Computed values

rev-vdW-DF2//r²SCAN+rVV10 run on adsorbate-free Si(001)-(2×1), reaction Ga(C2H5)3(g) → Ga(C2H5)2* + C2H5* (dissociative adsorption; the two halves go to facing atoms of two dimer rows) at whichever two nearby dimer atoms give the lowest path (bare Si and bare Si), 2.36 nm² cell (remark: not checked against measurements) finished: ΔE_ads before reaction (negative if bound) = -1.14 eV, ΔE_rxn from the separated reactants to the product, at the most favourable site found = -3.02 eV
RPBE//r²SCAN+rVV10 run on OH-functionalized amorphous SiO2 (4.1 groups/nm²), reaction O-H* + InMe3 → O-InMe2* + CH4 (first ligand exchange), 1.45 nm² cell (remark: not checked against measurements; one patch of a glass that a learned potential made) finished: pre-reaction adsorption energy (negative = energetically favorable) = 0.01 eV, reaction energy from separated reactants to separated products = -1.32 eV, reaction energy from isolated reactants to adsorbed products (before desorption) = -1.29 eV, energy of desorption of the volatile reaction product = -0.02 eV